Simulation summary

r2SCAN+rVV10//rev-vdW-DF2 gives the MoI2 adsorbate on the mixed molybdenum/nitrogen termination of beta-Mo2N(001) (remark: the same calculation in rev-vdW-DF2 missed its lab check; the program warned about an electronic state) an E_form (ref. Mo(s), HI(g), H2(g)) of -3.46 eV.